Simulation summary

Calculations on TbAl3 (R-3m) with DFT (r2SCAN) yield a mean atomic volume of 19 Å³ per atom.

Calculations on Na2CeBr6 (R-3) with r²SCAN+rVV10 yield a formation energy from the elements of -1.8 eV atom⁻¹.

With r²SCAN+rVV10, we obtain for Cs2MnSe2 (Ibam) a formation energy from the elements of -1.3 eV atom⁻¹.

Calculations on Ba2ScO3F (P4/nmm) with DFT (r2SCAN) yield an average partial charge on barium by Bader partitioning of 1.56 e, an average partial charge on scandium by Bader partitioning of 2.03 e, an average partial charge on oxygen by Bader partitioning of -1.42 e and an average partial charge on fluorine by Bader partitioning of -0.88 e.

With r²SCAN+rVV10, we obtain for Cs2Se2S (Cmc21) a hole effective mass along a of 3.6 m0, a mh* (∥ c) of 4.4 m0 and a mh* (∥ b) of 21 m0.

With r²SCAN+rVV10 shifted to the HSE06 gap, we obtain for CdGa2TeSe3 (P1) a calculated blueshift of the absorption onset from the bandgap of 0.13 eV, a direct absorption edge (α = 10 μm⁻¹) of 3.09 eV, a linear absorption coefficient (direct transitions, 589 nm) of 0.00 per μm and an ideal solar conversion efficiency of a 0.5 micron thick PV cell without phonon-assisted absorption of 16.0 %.

Calculations on Mg16MoAl12 (R3m) with DFT (r2SCAN) yield a magnetisation μ0M of 0.016 T and a spin polarisation at the Fermi level of -5 %.

Calculations on La4Rh4O11 (Pm) with DFT (r2SCAN) yield a mh* (∥ b) of 0.098 m0, a hole effective mass at 8° from the a axis of 3.6 m0 and a hole effective mass at 8° from the normal to the ab plane of 8.7 m0.

With r²SCAN+U, we obtain for RaCoO2Cl (Cmcm) a magnetic moment of 0.0 μ_B/atom.

Calculations on LaRuSbO6 (P312) with DFT (r2SCAN) yield an ab-plane effective electron mass of 4.5 m0.

With DFT (r2SCAN), we obtain for Sc4Ni2In5 (P2/m) a mean atomic volume of 20 Å³ per atom.

Calculations on K2SnTe2S (C2/m) with r²SCAN+rVV10 yield a first-neighbor distance r(Sn–S) of 2.36 Å, a first-neighbor distance r(Sn–Te) of 2.69 Å and a first-neighbor distance r(K–S) of 3.17 Å.

With DFT (r2SCAN), we obtain for Nd3NiGaS7 (P63) (remark: 4f levels left out) a hull distance of 0.0 meV/atom, a D_calc of 4.97 g/cm3 and a net moment of the non-4f electrons of 0.00 μB per formula unit.

Calculations on Rb3Np(PO4)2 (P-3m1) with r²SCAN+U yield a magnetic moment of 0.0 μ_B/atom.

Calculations on RhIr3ZnB3 (Pmmm) with DFT (r2SCAN) yield a CIELAB lightness L* of 72, a color coordinate a* of 2, a b* coordinate in CIELAB colour space of -1 and a chroma in the CIE L*a*b* colour space of 2.

With DFT (r2SCAN), we obtain for RhSb2O6 (P42/mnm) a Drude plasma energy ħΩ_p of 2.61 eV, a vF,rms of 3.77 ×10⁵ m/s, a ρ·λ of 28.5 ×10⁻¹⁶ Ω m², a smallest principal plasma frequency of 1.72 eV, a Drude plasma energy (maximum over directions) of 2.96 eV and an electrical resistivity times electron mean free path (ρ·λ) for transport along the best axis of 22.6 ×10⁻¹⁶ Ω m².

With r²SCAN+rVV10, we obtain for CoCrS2 (P-4m2) a volume-normalized absorption cross section of a small nanosphere in water (400–700 nm) of 12 μm²/μm³ and a volume-normalized absorption cross section of a small nanosphere in water (700–1350 nm) of 4.6 μm²/μm³.

With DFT (r2SCAN), we obtain for La3Mg2In (Cmmm) a mean atomic volume of 31 Å³ per atom.

Calculations on Sc6PdTe2 (P-62m) with DFT (r2SCAN) yield a magnetic moment of 0.0 μ_B/atom.

Calculations on WPt9Al2 (P4/mmm) with DFT (r2SCAN) yield a CIELAB lightness L* of 83, a color coordinate a* of -1, a b* coordinate in CIELAB colour space of 1 and a chroma in the CIE L*a*b* colour space of 2.

With r²SCAN+rVV10, we obtain for SrPtSb (P-6m2) an electronic DOS at the Fermi energy of 0.58 per eV per atom.

With hybrid DFT (HSE06), we obtain for Na2Cu2UTe4 (C2/m) a calculated energy band gap of 1.1 eV.

With DFT (r2SCAN), we obtain for Hf2TaAlB8 (P6/mmm) a Hf 5d projected DOS at the Fermi level (states/eV per Hf atom) of 0.39, a Ta 5d projected DOS at the Fermi level (states/eV per Ta atom) of 0.46, an Al 3p projected DOS at the Fermi level (states/eV per Al atom) of 0.020 and a B 2p projected DOS at the Fermi level (states/eV per B atom) of 0.074.

With r²SCAN+rVV10, we obtain for C8H24MnN2Se10Sn4 (I-4) a Néel temperature of 0.72 K, a mean-field transition temperature TMF of 2.1 K, a Weiss temperature θW of -6.0 K and a width of the magnon spectrum of 0.42 meV.

Calculations on Y2MnSbO7 (Imma) with hybrid DFT (HSE06) yield a calculated smallest valence-to-conduction band separation at the same k-point of 1.79 eV and a calculated band gap including spin-orbit coupling of 1.79 eV.

Calculations on Y2Zn5Al (Cmcm) with DFT (r2SCAN) yield a mean atomic volume of 19 Å³ per atom.

With DFT (r2SCAN), we obtain for Ba3Au2Al7 (R-3m) an elastic modulus c11 of 94.9 GPa, an elastic modulus c12 of 25.4 GPa, an elastic modulus c13 of 39.5 GPa, an elastic modulus c33 of 101 GPa, an elastic modulus c44 of 36.6 GPa and an elastic modulus c14 of -4.0 GPa.

Calculations on Hf2MoAl (P4/mmm) with DFT (r2SCAN) yield a Fermi-level DOS including spin-orbit effects of 0.53 per eV per atom.

Calculations on CaPt2Zn5 (Immm) with DFT (r2SCAN) yield a Fermi-level DOS including spin-orbit effects of 0.36 per eV per atom and a cohesion energy calculated with SO coupling of 2.96 eV atom⁻¹.

With DFT (r2SCAN), we obtain for CaAlTeO6 (P-31c) a logarithmic derivative of the magnetic moment with respect to volume of 0.08 and a bulk modulus (K) of 101 GPa.

With DFT (r2SCAN), we obtain for In4GaSn (P4/mmm) a CIELAB lightness L* of 95, a color coordinate a* of -1, a b* coordinate in CIELAB colour space of -2 and a chroma in the CIE L*a*b* colour space of 2.

Calculations on Tl2PbHfTe4 (C2/c) with r²SCAN+rVV10 yield a mean atomic volume of 33 Å³ per atom.